DFT results

At the r²SCAN level, Pb2MgZnSe4 (space group Pm) shows a mean electron mass of 0.55 electron masses. At the rVV10 level, C10H8N2O2Se (space group P-1, #2) (remark: doubtful) shows a mean electron mass of 3.88 electron masses.